First-principles data

[r2SCAN+rVV10] CsUOBr4 (C2/m, monoclinic): V/N = 32 A^3/atom
[r2SCAN+rVV10 shifted to the HSE06 gap] Cs3K2CuP2 (R-3m): n_⊥c (λ = 589 nm) = 2.81, index of refraction for c-polarized light (589 nm) = 3.30
[r2SCAN+U] CaMnF4 (I4/mcm, tetragonal): ab-plane effective electron mass = 0.56 mₑ, electron effective mass along the c axis = 0.59 mₑ
[r2SCAN] ScMoMn4 (F-43m): absorption cross section per unit volume of a small sphere in water from 400 to 700 nm = 12 μm²/μm³, absorption cross section per unit volume of a small sphere in water from 700 to 1350 nm = 4.1 μm²/μm³
[r2SCAN+rVV10] C13H12N2O3 (P-1): E_hull = 219 meV/atom, energy of cohesion = 5.08 eV per atom, density = 1.52 g/cc
[r2SCAN+rVV10] NH4TlCl4 (I41/a, tetragonal): electron density-of-states effective mass = 0.76 mₑ, effective density of states in the conduction band at 300 K = 1.7e+19 cm⁻³, E_CB2 − E_CB1 = 0.60 eV, hole effective mass m_h* = 5.9 mₑ, hole density-of-states effective mass = 10 mₑ, 300 K effective density of valence-band states N_V = 8.4e+20 cm⁻³
[r2SCAN+rVV10] C12H12CoO6 (P21/c): average Bader volume per Co atom = 9.1 Å3, average Bader volume per H atom = 5.1 Å3, average Bader volume per C atom = 10.2 Å3, average Bader volume per O atom = 15.0 Å3
[r2SCAN+rVV10] BiIn3Se6 (P21/m, monoclinic): 4p orbital population per Se atom (occupied states) = 4.5, band center ε_4p − E_VBM of occupied Se states = -2.07 eV